Simulation summary

compound & symmetry & case & theory & remark & formation energy [eV/atom] \\
\hline
Hf4Si2CP & P-3m1 & - & r2SCAN & - & -0.85 \\
BaCoO2H & P4/mmm & - & WC & doubtful: it includes the strain energy of another functional's geometry & -1.39 \\
ZrAlGe & #63 & - & MS2 & doubtful: it includes the strain energy of another functional's geometry & -0.62 \\
CoPt$_{5}$Si$_{3}$ & #119 & - & HSE06 & - & -0.75 \\
Co$_{3}$CuAl$_{4}$ & #123 & - & AM05 & doubtful: it includes the strain energy of another functional's geometry & -0.54 \\
UCoSb & #216 & - & MACE-MPA-0 (machine-learned potential) & - & -0.35 \\
InAl2Sb3 & Imm2 & - & r2SCAN & - & -0.25 \\
Na$_{2}$CdSiS$_{4}$ & #121 & - & PET-MAD-S 1.6 (machine-learned potential) & - & -1.07 \\
Ca3Se2S & Pm & - & PBEsol & - & -1.88 \\
B2 CuZr & - & - & LDA & doubtful: it includes the strain energy of another functional's geometry & -0.13 \\
CuCrS$_{2}$ & #194 & - & MACE-MPA-0 (machine-learned potential) & - & -0.47 \\
AuAlS$_{2}$ & #160 & - & LAK & - & -0.71 \\
CaTiIrGa & #216 & - & PET-OMAD-S (machine-learned potential) & - & -0.38 \\
double perovskite Cs$_{2}$CuBiCl$_{6}$ & #225 & - & HSE06 & - & -1.42 \\
Sr2UNiO6 & Fm-3m & - & HSE06 & doubtful: it includes the strain energy of another functional's geometry & -2.91 \\
FeV$_{2}$S$_{4}$ & #12 & - & SevenNet-l3i5 (machine-learned potential) & - & -0.83 \\
LaPd$_{2}$Zn$_{2}$ & #139 & - & r2SCAN & - & -0.67 \\
Ca$_{2}$RuNbO$_{6}$ & #12 & - & r2SCAN & - & -2.70 \\
rock salt ZrS & #225 & - & PBEsol & - & -1.53 \\
Ni$_{3}$Ga & #225 & - & WC & - & -0.27 \\
Ge7S2SeTe4 & R3m & - & r2SCAN & - & -0.06 \\
Sn$_{3}$SeTe$_{2}$ & #139 & - & WC & - & -0.32 \\
Ca$_{3}$Ga$_{4}$Si$_{2}$ & #12 & - & LDA & doubtful: it includes the strain energy of another functional's geometry & -0.56 \\
NaAgGaAlO$_{4}$ & #82 & I-4-type order, 33% pairs of dissimilar atoms & r2SCAN & - & -2.11 \\
ordered Mg$_{0.25}$Cd$_{0.75}$O & #65 & ordered variant in Imma & SevenNet-0 (machine-learned potential) & - & -1.42 \\
TiMnFePt & #216 & - & rVV10 & - & -0.36 \\
LaIrRhPt$_{3}$ & #74 & - & vdW-DF-cx & doubtful: it includes the strain energy of another functional's geometry & -0.57 \\
Ag9Li & Pmmm & - & optB88-vdW & doubtful: it includes the strain energy of another functional's geometry & -0.04 \\
ordered Sn$_{0.375}$Ge$_{0.625}$Te & #8 & - & PBEsol & - & -0.16 \\
Hf4InBi & Cmmm & - & PET-MAD-S 1.6 (machine-learned potential) & - & -0.16 \\
HfPt2Se6 & C2/m & - & r²SCAN+rVV10 & - & -0.78 \\
Y3Se2S2 & C2/m & - & vdW-DF & doubtful: it includes the strain energy of another functional's geometry & -2.14 \\